Simulation summary

Tb2LaTl3Se6 (C2/m, monoclinic) was studied in r²SCAN+rVV10, where its energy spacing of the two uppermost valence bands equals 1.01 eV. Cr2CaAs2 (I4/mmm, tetragonal) was studied in r2SCAN meta-GGA, where its single-crystal elastic constant C11 equals 107 GPa, its single-crystal elastic constant C12 equals 40.0 GPa, its single-crystal elastic constant C13 equals 45.3 GPa, its single-crystal elastic constant C33 equals 85.0 GPa, its single-crystal elastic constant C44 equals 17.7 GPa and its single-crystal elastic constant C66 equals 31.4 GPa. UBa2CsS5 (Immm, orthorhombic) was studied in r²SCAN+rVV10, where its Cs 5p PDOS per atom integrated over occupied states equals 6.0, its occupied Cs 5p band center relative to the valence band maximum equals -7.88 eV, its Ba 5p PDOS per atom integrated over occupied states equals 6.0, its occupied Ba 5p band center relative to the valence band maximum equals -12.36 eV, its U 6d PDOS per atom integrated over occupied states equals 2.8 and its U 5f PDOS per atom integrated over occupied states equals 2.8. Within r²SCAN+U, MoU3Rb2O12 (C2/m, monoclinic) is found to have an E_form of -2.84 eV atom⁻¹. ordered GeSe0.875S0.125 (P-1, triclinic) was studied in r²SCAN+rVV10, where its single-crystal elastic constant C44 equals 17.2 GPa, its single-crystal elastic constant C55 equals 17.5 GPa, its single-crystal elastic constant C66 equals 19.9 GPa, its single-crystal elastic constant C14 equals -0.1 GPa, its single-crystal elastic constant C15 equals -0.2 GPa and its single-crystal elastic constant C16 equals 2.2 GPa. WCaBa2N4 (Fddd, orthorhombic) was studied in r2SCAN meta-GGA, where its shear modulus μ equals 41.3 GPa, its modulus of elasticity in tension equals 106 GPa, its lateral contraction ratio ν equals 0.29, its mass per unit volume equals 6.30 g/cm^3, its hydrostatic bulk modulus equals 83.2 GPa and its universal anisotropy index (5G_V/G_R + K_V/K_R − 6) equals 0.16. Within r2SCAN meta-GGA, Zr2Ta3Ir (P63/mmc) is found to have an absorption cross section per unit volume of a small sphere in water from 400 to 700 nm of 14 μm²/μm³ and an absorption cross section per unit volume of a small sphere in water from 700 to 1350 nm of 3.4 μm²/μm³. NiY2P (Amm2, orthorhombic) was studied in r2SCAN meta-GGA, where its average volume per atom equals 20.3 Å3/atom. Within r²SCAN + SOC, AlLi3Cs2O4 (Ibam, orthorhombic) is found to have a r2SCAN-calculated gap including spin-orbit effects of 4.76 eV. Within r2SCAN meta-GGA, AuCoSc4 (C2/c, monoclinic) is found to have an average volume per atom of 20.3 Å3/atom. Fe3Mo2B2 (Cmmm, orthorhombic) was studied in r2SCAN meta-GGA, where its magnetic moment per atom equals 1.14 μ_B/atom. Within r2SCAN meta-GGA, Bi2FeSc6 (P-62m, hexagonal) is found to have a bulk resistivity times mean free path along the axis where the product is largest of 38.7 ×10⁻¹⁶ Ω m² and a degree of transport spin polarisation of 31 %.